| Formula | Symmetry | Method | Formation energy from the elements [eV per atom] |
|---|---|---|---|
| Co6H | C2/m | r2SCAN | 0.05 |